When S replacing Se (S(Se)) (4-fold site) in Ti₃Se₄ [#176] (1 in 16) is calculated with PBEsol, the substitution energy is -0.44 eV.
We ran PBE+SOC on LaRu₃Si₂ [#191] (remark: doubtful: the average over energy may be far from the value at the Fermi level itself, and can even change the other way) and found that its density of states within about 0.4 eV of the Fermi level is 0.848 states/eV per atom.
When Mg substituting for Mn in MnPtNi6 [Fm-3m] (1 in 4) is calculated with PBEsol, the substitution energy is -0.33 eV.
When Ge replacing As (Ge(As)) in ordered AlSb₀.₅As₀.₅ [#115] (1 in 8) is calculated with MS2 (remark: doubtful: it includes the strain energy of another functional's geometry), the substitution energy is 1.72 eV.
When a (110)-oriented surface of B1 TiC (7.7 Å film) is calculated with PBE, the work function is 4.07 eV. Experimentally, it has a work function of 3.7 eV ((110) face).
We ran PBE+D3(BJ) on P replacing S (P(S)) (next to 3 Ta) in TaMoS₂Se₂ [#156] (1 in 8) and found that its substitution energy is 1.99 eV.
We ran HSE06+D3(BJ) on a 2D slab of Sb₂Te₃ [#166] (2 layers) and found that its ionization potential is 4.86 eV.
When a (11-20)-oriented surface of Zr₄AlPb [#187] (10.0 Å film) is calculated with PBE, the work function is 3.75 eV.
We ran PBE on a (100)-oriented surface of ε-Ag₃Sn (7.3 Å film) and found that its work function is 4.35 eV.
We ran vdW-DF-C09 on the (100) surface of Ni2MnGa [I4/mmm] (7.5 Å film) and found that its net moment is 1.03 μB per atom.
We ran PBE on Ba₂TiSnO₆ [#99] and found that its volume is 14.1 Å³ per atom.
When a (001)-oriented film of NaAsF₆ (about 8 Å thick (on the ordered crystal's own axes), with Br for the outermost F) is calculated with HSE06, the ionization potential is 8.45 eV.
We ran RPBE on the (10-10) surface of wurtzite AlN [P63mc] (8.1 Å film) and found that its ionization potential is 5.51 eV. Experimentally, AlN (P63mc) has an ionisation energy of 9.5 eV (air-exposed epitaxial film, unchanged after sputter and anneal, synchrotron ARUPS).
When P substituting for Si (site 1 of 2) in 4H-SiC [P63mc] (under +1% of biaxial strain in the (0001) plane, 1 in 16) is calculated with PBEsol, the lattice constant a is 3.110 Å, the lattice constant c is 10.03 Å, the mean distance from the doped site to its 4 nearest neighbours is 1.846 Å and the change in volume per atom is -0.508 %.
When Ti replacing Al (Ti(Al)) in ReO3-type AlF₃ (1 in 8) is calculated with PET-OMat-S (machine-learned potential), the substitution energy is 1.32 eV.
When O substituting for Cl in Cs2ClBr [P4/mmm] (1 in 8) is calculated with HSE06+D3(BJ), the calculated gap between filled and empty levels is 3.594 eV, the net spin moment of the cell is 1 μB and the largest spin moment on one atom is 0.720 μB.